{"formula": "L12 PdCu3", "sg": "Pm-3m", "xc": "rSCAN", "theoretical VBM–CBM gap [eV]": 0.00, "experimental value": "PdCu3 (Fm-3m): band gap 0 eV (a metal, no gap)"}